{"formula": "low-density a-InGaZnO4 (ρ = 5.24 g/cm³)", "case": "O atom (neighbours Zn at 2.05 Å (which has 4 O), Zn at 2.07 Å (3 O), In at 2.11 Å (5 O), In at 2.18 Å (6 O); 2.71 Å from the defect) at an O vacancy holding two H (charge +1; as two H on metals; the missing O was bonded to 2 Ga and 2 Zn; nearest metals Ga at 1.8 Å, Zn at 2.1 Å, Ga at 2.7 Å, Zn at 3.0 Å and Zn at 3.6 Å)", "xc": "r2SCAN", "remark": "a learned potential made the glass; the structure isn't a minimum in HSE06; this form is never the stable one in HSE06", "s-orbital spin population in the atom's PAW sphere [electrons]": 0.002, "p-orbital spin population in the atom's PAW sphere [electrons]": 0.061}